Computed values

ordered MoS1.5Se0.5 (space group P-3m1), neutral molybdenum monovacancy (next to 3 S and 3 Se), pure-element reservoirs, 36-atom supercell
functional: PET-OMat-S+D3(BJ) (machine-learned potential)
formation energy: 5.31 eV

ordered Ge0.5Si0.5O2 (space group P2_1/c), neutral oxygen monovacancy (next to 1 Ge and 2 Si), pure-element reservoirs, 36-atom supercell
functional: MACE-MPA-0 (machine-learned potential)
formation energy: 5.28 eV

PbSiGe2 (space group P-4m2), neutral germanium self-interstitial, pure-element reservoirs, 32-atom supercell
functional: DFT-PBEsol
remark: doubtful: the cells may differ in a second way, such as a distortion that only some of them made, so their differences needn't come from the stated change
formation energy: 1.32 eV

titanium tin sulfide TiSn2S6 (space group P-3m1), neutral titanium monovacancy, pure-element reservoirs, 36-atom supercell
functional: vdW-DF-cx
remark: doubtful: it includes the strain energy of another functional's geometry
formation energy: 6.40 eV

Co2FeAl intermetallic (space group Fm-3m), neutral aluminum monovacancy, pure-element reservoirs, 32-atom supercell
functional: PET-OMat-S (machine-learned potential)
formation energy: 3.42 eV

Pt3TaS2Se6 (space group Pm), neutral platinum monovacancy (next to 2 S and 4 Se), pure-element reservoirs, 36-atom supercell
functional: PBE+D3(BJ)
remark: doubtful
formation energy: 2.93 eV

V3Al3C4O4 (space group Pm), neutral carbon monovacancy (site 2 of 4), pure-element reservoirs, 28-atom supercell
functional: optB88-vdW
remark: doubtful: it includes the strain energy of another functional's geometry
formation energy: 1.15 eV

ordered Ta0.5Nb0.5Co3 (space group P4/mmm), neutral cobalt monovacancy (next to 8 Co and 4 Nb), pure-element reservoirs, 32-atom supercell
functional: DFT-PBE
formation energy: 2.04 eV

ordered Ge0.25Si0.75O2 (space group Cmmm), neutral oxygen monovacancy (site 2 of 3), pure-element reservoirs, 24-atom supercell
functional: DFT (r2SCAN)
formation energy: 5.77 eV

KNbO3 (potassium niobate) (space group Amm2), neutral interstitial lithium, pure-element reservoirs, 30-atom supercell
functional: rSCAN
remark: doubtful: it includes the strain energy of another functional's geometry
formation energy: -0.48 eV

ordered Ge0.875Si0.125 (space group P3m1), neutral germanium monovacancy (site 5 of 7), Ge-rich environment, 32 atoms per supercell
functional: PET-MAD-S 1.6 (machine-learned potential)
formation energy: 2.82 eV

In3NPAs (space group Imm2), neutral N vacancy, 30-atom cell, from the pure elements
functional: DFT-PBEsol
formation energy: 0.51 eV